Q: What does hybrid DFT (HSE06) give for Cu on Zr's site in monoclinic ZrO2 (space group P21/c) (charge 0, spin 1/2, about C1 symmetry, nucleus: O with 3 Zr at 2.08 to 2.18 Å and 1 O at 2.38 Å, 2.38 Å from the atom with the most spin)?
A: The ¹⁷O A_iso is -33.7 MHz, the anisotropic ¹⁷O hyperfine coupling constant b (A∥ = a + 2b) is -28.4 MHz, the ¹⁷O NQCC is -2.21 MHz, the nuclear quadrupole coupling asymmetry η is 0.42, the spin density integrated over the atom's Voronoi cell is 0.167 electrons and the l = 0 projected spin population in the atom's PAW sphere is 0.005 electrons.

Q: What does PBEsol on HSE06 geometries give for a Cu-on-Ti substitution in anatase titanium(IV) oxide (space group I4₁/amd, #141) (charge +2, spin 5/2, about Cs symmetry, nucleus: O with 1 Cu at 1.96 Å and 2 Ti at 2.10 to 2.32 Å, 1.96 Å from the atom with the most spin) (remark: a lower, rearranged state exists)?
A: The ¹⁷O A_iso is -14.7 MHz, the anisotropic ¹⁷O hyperfine coupling constant b (A∥ = a + 2b) is -18.5 MHz, the ¹⁷O NQCC is -9.36 MHz and the spin density integrated over the atom's Voronoi cell is 0.897 electrons.

Q: What does DD-PBE0 on HSE06 geometries give for Y on Si's site in alpha-quartz SiO2 (space group P3221) (charge +1, spin 1, about C1 symmetry, nucleus: O with 1 Si at 1.59 Å and 1 Y at 2.06 Å, 2.59 Å from the atom with the most spin) (remark: a lower, rearranged state exists)?
A: The ¹⁷O A_iso is -16.8 MHz, the anisotropic ¹⁷O hyperfine coupling constant b (A∥ = a + 2b) is -3.00 MHz, the ¹⁷O NQCC is -2.67 MHz and the spin density integrated over the atom's Voronoi cell is 0.034 electrons.

Q: What does hybrid DFT (HSE06) give for a La vacancy adjacent to a N-on-O substitution in hexagonal lanthanum(III) oxide (charge +1, spin 1/2, on the O site with 4 La at a mean 2.39 Å, about C1 symmetry, nucleus: O with 1 N at 1.37 Å and 3 La at 2.55 to 2.58 Å, 1.37 Å from the atom with the most spin)?
A: The ¹⁷O A_iso is -14.7 MHz, the anisotropic ¹⁷O hyperfine coupling constant b (A∥ = a + 2b) is -24.8 MHz, the ¹⁷O NQCC is -11.3 MHz, the nuclear quadrupole coupling asymmetry η is 0.26, the spin density integrated over the atom's Voronoi cell is 0.134 electrons and the l = 0 projected spin population in the atom's PAW sphere is 0.002 electrons.